Computed values

monoclinic indium(II) selenide, two-dimensional (2D) nanosheet, 3-layer by r2SCAN+D3(BJ) → IP 5.66 eV
ordered Sc0.5Al0.5N (P4/mmm, No. 123), (110)-oriented surface, film thickness 8.6 Å by SCAN → IP 3.76 eV
Na2ZnGeO4 (C2221, No. 20), (110)-oriented surface, film thickness 10.9 Å by PBEsol+D3 → IP 5.50 eV
ordered AlP0.25As0.25Sb0.5 (R3m, No. 160), (11-20)-oriented surface, film thickness 10.5 Å by HSE06 → IP 5.41 eV
GaAlS3 (gallium aluminum sulfide) (C2/m, No. 12), (010)-oriented surface, film thickness 3.6 Å by HSE06@PBE → IP 6.37 eV
HPbOCl (C2/m), sheet, 1 layer by PBE0@PBE → IP 7.02 eV
wurtzite beryllium selenide, (11-20)-oriented surface, film thickness 7.3 Å by HSE03 → IP 6.70 eV
skippenite (Bi2Se2Te), two-dimensional (2D) nanosheet, 1L nanosheet by PBE+D3(BJ) → IP 5.90 eV
InS, sheet by LDA → IP 6.57 eV
HfZrO4 (Pmmn), (010) surface, 5.4 Å film by PBEsol → IP 4.93 eV
Ba2PCl (R-3m, No. 166), (11-20)-oriented surface, film thickness 6.9 Å by PBE → IP 2.22 eV
c-elemental silicon, (111)-oriented surface, H-terminated 18.8 Å slab by r2SCAN → IP 4.88 eV